Computed values

IrNiFeW (I-4m2) by r2SCAN => reflectance trough wavelength 430 nm, reflectance at the dip 56 %
ReAcPO (P4/nmm) by r2SCAN => reflectance trough wavelength 440 nm, reflectance at the dip 17 %
GaIn2Ru2 (P4/mbm) by r2SCAN => reflectance trough wavelength 440 nm, reflectance at the dip 35 %
Hf8Pd3Zn (P4/mmm) by r2SCAN => reflectance trough wavelength 520 nm, reflectance at the dip 51 %
Zn5Ni2Ca (Immm) by r2SCAN => reflectance trough wavelength 500 nm, reflectance at the dip 57 %
Rh4MgSc (F-43m) by r2SCAN => reflectance trough wavelength 410 nm, reflectance at the dip 56 %
AlAgCu2 (Pmmn) by r2SCAN => reflectance trough wavelength 450 nm, reflectance at the dip 30 %
Zr7Ni10 (Cmce) by r2SCAN => reflectance trough wavelength 410 nm, reflectance at the dip 48 %
cubic perovskite RuSrO3 by r2SCAN => reflectance trough wavelength 690 nm, reflectance at the dip 2 %
Ga3PtY2 (Cm) by r2SCAN => reflectance trough wavelength 450 nm, reflectance at the dip 44 %
Pt2PdV (I4/mmm) by r2SCAN => reflectance trough wavelength 560 nm, reflectance at the dip 62 %
SnRuFeNb (F-43m) by r2SCAN => reflectance trough wavelength 560 nm, reflectance at the dip 50 %
Co2CaB6 (Immm) by r2SCAN => reflectance trough wavelength 410 nm, reflectance at the dip 34 %
Ir5Ru3 (Pmm2) by r2SCAN => reflectance trough wavelength 630 nm, reflectance at the dip 65 %
HfNbN2 (Pbcm) by r2SCAN => reflectance trough wavelength 650 nm, reflectance at the dip 34 %
RhLi4H5 (I4/mmm) by r2SCAN => reflectance trough wavelength 460 nm, reflectance at the dip 10 %